Calculated properties

We ran vdW-DF on Pb substituting for Li (site 1 of 2) in Li2ZnSnSe4 in Pc (1 in 8) and found that its net spin moment of the cell is 0.933 μB and its largest spin moment on one atom is 0.169 μB.